DFT results

HfSi2O6 [C2]; PBE; hole mass (harmonic mean over directions) 3.999 m_e
AlB3N4 [Pm], -2% uniaxial strain along [100]; GFN1-xTB (tight binding) (remark: doubtful); hole mass (harmonic mean over directions) 1.245 m_e